bare monoclinic ZrO2(-111), surface Zr atom (bonded to 6 O and H, and to C of the adsorbate; 1.5 Å below the adsorbate-free surface's top heavy atom) beside intact adsorbed Zr(NEtMe)4, coverage 0.75 per nm² by r²SCAN on r²SCAN+rVV10 geometries → ground-state QTAIM charge of Zr 2.61 e